BEEF-vdW gives hexagonal Ba1 Bi3 Ti1(10-10) surface (space group No. 194) (13.0 Å film) (remark: doubtful: it includes the strain energy of another functional's geometry) a γ_surf of 0.28 J/m^2.
LDA+U gives monoclinic Co1 I2 O6(100) surface (space group No. 4) (10.8 Å film) (remark: doubtful: it includes the strain energy of another functional's geometry) a γ_surf of 0.89 J/m^2.
PBEsol+U predicts that tetragonal Ni1 O4 Ta1(110) surface (space group No. 109) (11.6 Å film) (remark: doubtful: it includes the strain energy of another functional's geometry) has a γ_surf of 1.12 J/m^2.
LDA (VWN) predicts that Heusler ZrNi2Ga(110) surface (6.4 Å film) (remark: doubtful: it includes the strain energy of another functional's geometry) has a γ_surf of 1.90 J/m^2.